Simulation summary

When a neutral Ni-on-Pd antisite in PdNi7 (Fm-3m) (32-atom cell) is calculated with DFT (LDA), the N(E) within ~0.4 eV of EF is 1.651 states/eV per atom, the spin polarisation in the vicinity of the Fermi level is -58.13 % and the largest local spin magnetic moment μ_spin is 0.672 μB.